First-principles data

Formula  Symmetry  Case  Method  Remark  Result
BaRuFeO6  P312, trigonal  -  DFT (PBEsol)  doubtful  volume per atom 13.8 Å³ per atom
Mg3La3Sc3CdIn2  Imm2, orthorhombic  -  SG4  -  volume per atom 25.8 Å³ per atom
V2Al3  C2/m, monoclinic  +2% strain along the [001] axis, no transverse cell relaxation  HSE06 hybrid DFT  -  lowest zone-center optical phonon frequency (negative if imaginary) 185.8 1/cm
PbO  Pnma, orthorhombic  -3% isotropic strain within the (100) plane  r2SCAN+rVV10  -  lowest zone-center optical phonon frequency (negative if imaginary) 16.04 1/cm
NiAg3  I4/mmm  -  r2SCAN meta-GGA  -  resistivity ρ at 300 K 3.3 μΩ-cm
K4SSe  R-3m  -  HLE17  doubtful  reciprocal of the direction-averaged inverse hole effective mass 7.461 m_e
Ca2MgZn3  R-3m, rhombohedral  -  PET-MAD-S 1.6 (machine-learned potential)  -  formation energy from the elements -0.23 eV per atom
V2Ni4Al3Ga3  I4/mmm, tetragonal  -  HSE06 hybrid DFT  -  calculated energy band gap 0.00 eV
Ca3Ga2O6  I4/mmm, tetragonal  external pressure of 3 GPa  DFT (PBEsol)  -  lowest zone-center optical phonon frequency (negative if imaginary) 77.79 1/cm; direction-averaged optical dielectric constant 4.083; isotropically averaged refractive index n(λ → ∞) 2.021; extraordinary minus ordinary refractive index -0.051
L12 FePt3  Pm-3m, cubic  -  DFT-LDA  not the ground state; without LO-TO splitting  maximum zone-center phonon frequency (no LO-TO splitting) 200 1/cm
NbMoSi  P-62m, hexagonal  -  r2SCAN meta-GGA  -  resistivity ρ at 300 K 63.8 μΩ-cm
Ti2Nb2C3  I4/mmm, tetragonal  -  HSE06 hybrid DFT  -  electronic DOS in a window of about ±0.2 eV centered on the Fermi energy 0.442 states/eV per atom
Zr3Ti3SiAs2  P-62m, hexagonal  -  DFT (PBEsol)  -  elastic stiffness constant C33 241.0 GPa; elastic stiffness constant C44 105.1 GPa; Poisson's ratio (Hill) 0.250; aggregate compressional wave velocity VP 6.492 km/s; isotropic aggregate VS 3.748 km/s; elastic-constant Debye temperature TD 480.3 K
HgZnS2  Pna2_1, orthorhombic  -1% isotropic strain within the (001) plane  HSE06 hybrid DFT  -  volume per atom 22.4 Å³ per atom
TePI  P3m1, trigonal  -  r2SCAN+D3(BJ)  -  volume per atom 29.7 Å³ per atom
Mn6Mo2W  Fmmm  -  r2SCAN+rVV10  doubtful  electronic DOS in a window of about ±0.4 eV centered on the Fermi energy 0.846 states/eV per atom; spin polarisation near the Fermi level -36.93 %; maximum atom-resolved spin moment 3.171 μ_B